Simulation summary

1. RhCo₂NiAl₄ (space group No. 166): DFT-HSE06 (remark: doubtful: it includes the strain energy of another functional's geometry) formation energy from the elements -0.82 eV atom⁻¹
2. palmierite-type strontium orthovanadate: WC (remark: doubtful: it includes the strain energy of another functional's geometry) formation energy from the elements -3.14 eV atom⁻¹
3. Ba₂Au (space group No. 140): DFT-r2SCAN formation energy from the elements -0.52 eV atom⁻¹
4. Ag7AuGa2Sb (space group Cm): DFT-HSE06 formation energy from the elements -0.02 eV atom⁻¹
5. GeTiSe₃ (space group No. 148): r2SCAN+rVV10 formation energy from the elements -0.80 eV atom⁻¹
6. Hf2Rh6C (space group Fm-3m): r2SCAN+rVV10+SOC (remark: doubtful: it includes the strain energy of another functional's geometry) formation energy from the elements -0.77 eV atom⁻¹
7. Zn₂WO₄ (space group No. 15): DFT-HSE06 formation energy from the elements -1.61 eV atom⁻¹
8. La₂SbSe (space group No. 166): vdW-DF-cx (remark: doubtful: it includes the strain energy of another functional's geometry) formation energy from the elements -1.66 eV atom⁻¹